compound & symmetry & theory & result \\
\hline
AlI$_4$Tl & I$\bar{4}$2m & PBE & computed E$_g$ 3.2 eV \\
CrO$_6$SrTe & P$\bar{4}$2$_1$m & r2SCAN+U+rVV10 & cell volume per atom 15 Å³/atom \\
Ir$_4$LaNi & Cmmm & r2SCAN & formation energy -0.3 eV atom⁻¹ \\
CoCs$_3$FeO$_5$ & Pm & r2SCAN+U & formation energy -1.5 eV atom⁻¹ \\